DFT results

| formula | system | method | remark | result |
|---|---|---|---|---|
| gaseous Ir(EtCp)(CO)2⁻ | doublet, anion of: dicarbonyl(ethylcyclopentadienyl)iridium | ωB97X-D3(BJ) | - | Hirshfeld charge on the Ir atom 0.01 e; Hirshfeld charge on the ethylcyclopentadienyl ligand -0.45 e; least positive Hirshfeld charge on one carbonyl ligand -0.29 e; most positive Hirshfeld charge on one carbonyl ligand -0.27 e; Hirshfeld spin population on the Ir atom 0.30; Hirshfeld spin population on the ethylcyclopentadienyl ligand 0.23 |
| gaseous Ir(C5Me5)(C2H4)⁺ | doublet, cation of: (ethylene)(pentamethylcyclopentadienyl)iridium | ωB97X-D3(BJ) | - | Hirshfeld charge on the Ir atom 0.27 e; Hirshfeld charge on the pentamethylcyclopentadienyl ligand 0.62 e; Hirshfeld charge on the ethylene ligand 0.11 e; Hirshfeld spin population on the Ir atom 0.60; Hirshfeld spin population on the pentamethylcyclopentadienyl ligand 0.24; Hirshfeld spin population on the ethylene ligand 0.15 |
| gaseous Ir(MeCp)(CO)⁻ | doublet, anion of: carbonyl(methylcyclopentadienyl)iridium | ωB97X-D3(BJ) | - | Hirshfeld charge on the Ir atom -0.15 e; Hirshfeld charge on the methylcyclopentadienyl ligand -0.46 e; Hirshfeld charge on the carbonyl ligand -0.39 e; Hirshfeld spin population on the Ir atom 0.69; Hirshfeld spin population on the methylcyclopentadienyl ligand 0.15; Hirshfeld spin population on the carbonyl ligand 0.15 |
| gaseous IrH3⁻ | doublet, anion of: iridium trihydride | ωB97X-D3(BJ) | - | Hirshfeld charge on the Ir atom -0.48 e; least positive Hirshfeld charge on one H atom -0.26 e; most positive Hirshfeld charge on one H atom -0.13 e; Hirshfeld spin population on the Ir atom 1.00; lowest Hirshfeld spin population on one H atom 0.00; highest Hirshfeld spin population on one H atom 0.01 |
| gaseous IrMeF⁻ | singlet, rearranged, anion of: fluoro(methyl)iridium | ωB97X-D3(BJ) | a ground state's spin is unsure | Hirshfeld charge on the Ir atom -0.18 e; Hirshfeld charge on the F atom -0.44 e |
| gaseous IrCp(NMe3)⁻ | doublet, rearranged, anion of: (cyclopentadienyl)(trimethylamine)iridium | ωB97X-D3(BJ) | - | Hirshfeld charge on the Ir atom -0.25 e; Hirshfeld spin population on the Ir atom 0.91 |
| gaseous Ir(acac)2⁺ | triplet, cation of: bis(acetylacetonato)iridium | ωB97X-D3(BJ) | - | Hirshfeld charge on the Ir atom 0.52 e; Hirshfeld charge on each acetylacetonato ligand 0.25 e; Hirshfeld spin population on the Ir atom 1.54; Hirshfeld spin population on each acetylacetonato ligand 0.23 |
| gaseous IrO2F | name: fluorodioxoiridium | ωB97X-D3(BJ) | - | Hirshfeld charge on the Ir atom 0.62 e; Hirshfeld charge on each O atom -0.20 e; Hirshfeld charge on the F atom -0.21 e |
| gaseous Ir(O2CH)3 | name: tris(formato)iridium | ωB97X-D3(BJ) | - | Hirshfeld charge on the Ir atom 0.39 e; Hirshfeld charge on each formato ligand -0.13 e |
| gaseous IrCp(CO)(NMe3) | name: carbonyl(cyclopentadienyl)(trimethylamine)iridium | ωB97X-D3(BJ) | - | Hirshfeld charge on the Ir atom 0.00 e; Hirshfeld charge on the cyclopentadienyl ligand -0.09 e; Hirshfeld charge on the carbonyl ligand -0.17 e; Hirshfeld charge on the trimethylamine ligand 0.25 e |
| gaseous IrOBr3⁻ | doublet, anion of: tribromooxoiridium | ωB97X-D3(BJ) | - | Hirshfeld charge on the Ir atom 0.21 e; Hirshfeld charge on the O atom -0.25 e; least positive Hirshfeld charge on one Br atom -0.35 e; most positive Hirshfeld charge on one Br atom -0.27 e; Hirshfeld spin population on the Ir atom 0.48; Hirshfeld spin population on the O atom 0.47 |
| gaseous IrHF | name: fluorohydridoiridium | ωB97X-D3(BJ) | a ground state's spin is unsure | Hirshfeld charge on the Ir atom 0.29 e; Hirshfeld charge on the H atom -0.03 e; Hirshfeld charge on the F atom -0.26 e; Hirshfeld spin population on the Ir atom 1.00; Hirshfeld spin population on the H atom 0.00; Hirshfeld spin population on the F atom 0.00 |
| gaseous Ir(C2H4)2 | name: bis(ethylene)iridium | ωB97X-D3(BJ) | - | Hirshfeld charge on the Ir atom 0.08 e; Hirshfeld charge on each ethylene ligand -0.04 e; Hirshfeld spin population on the Ir atom 1.01; Hirshfeld spin population on each ethylene ligand -0.01 |
| gaseous Ir(C2H4) | name: (ethylene)iridium | ωB97X-D3(BJ) | - | Hirshfeld charge on the Ir atom 0.06 e; Hirshfeld charge on the ethylene ligand -0.06 e; Hirshfeld spin population on the Ir atom 1.01; Hirshfeld spin population on the ethylene ligand -0.01 |
| gaseous IrCl(PF3) | name: chloro(trifluorophosphine)iridium | ωB97X-D3(BJ) | - | Hirshfeld charge on the Ir atom 0.23 e; Hirshfeld charge on the Cl atom -0.30 e; Hirshfeld charge on the trifluorophosphine ligand 0.07 e; Hirshfeld spin population on the Ir atom 1.95; Hirshfeld spin population on the Cl atom 0.02; Hirshfeld spin population on the trifluorophosphine ligand 0.03 |
| gaseous Ir(acac)(chd) | name: (acetylacetonato)(1,3-cyclohexadiene)iridium | ωB97X-D3(BJ) | - | Hirshfeld charge on the Ir atom 0.17 e; Hirshfeld charge on the acetylacetonato ligand -0.16 e; Hirshfeld charge on the 1,3-cyclohexadiene ligand -0.02 e |